Simulation summary

ωB97M-V//ωB97X-D3(BJ) run on gas-phase ligand-exchange reaction Nb(C₂H₅)F₄ + Zn(C₂H₅)₂ → Nb(C₂H₅)₂F₃ + Zn(C₂H₅)F finished: quantum tunnelling correction factor at 100 °C from the Eckart model for the highest transition state = 1, quantum tunnelling correction factor at 200 °C from the Eckart model for the highest transition state = 1, quantum tunnelling correction factor at 300 °C from the Eckart model for the highest transition state = 1, quantum tunnelling correction factor at 400 °C from the Eckart model for the highest transition state = 1
optB86b-vdW on r2SCAN geometries run on cubic Al₂Pt in Fm3̄m, cubic, Sn solute, chemical-potential range limited by precipitation of the pure elements or by vacancies forming spontaneously, without other compounds as competing phases (remark: the same calculation in r2SCAN missed its lab check) finished: equilibrium activation energy Q for diffusion via Al vacancies in the Pt-rich limit, measured from its lowest-energy site = 1.73 eV, Al-rich equilibrium activation enthalpy of diffusion via V_Al, with its most stable site as the zero of energy = 3.79 eV